{"compound": "Ag2ClBr", "space_group": "Imma", "method": "GFN1-xTB (tight binding)", "volume per atom [Å3/atom]": 23}